DFT results

We ran r2SCAN on HSE06 geometries on a ruthenium-for-hafnium substitution in monoclinic HfO₂ (P2₁/c, monoclinic) (charge 0, spin 1, about C1 symmetry, nucleus: O with 1 Ru at 2.11 Å and 3 Hf at 2.15 to 2.27 Å, 2.11 Å from the atom with the most spin) and found that its nuclear quadrupole coupling constant of ¹⁷O is -2.76 MHz and its Voronoi atomic spin population ρ is 0.053 electrons.
When a complex of a tin-for-silicon substitution and a carbon-for-silicon substitution in alpha-quartz SiO₂ (P3₂21, trigonal) (charge +1, spin 1/2, about C1 symmetry, nucleus: O with 1 Si at 1.67 Å, with the most spin) is calculated with r2SCAN on HSE06 geometries, the nuclear quadrupole coupling constant of ¹⁷O is -15.4 MHz and the Voronoi atomic spin population ρ is 0.902 electrons.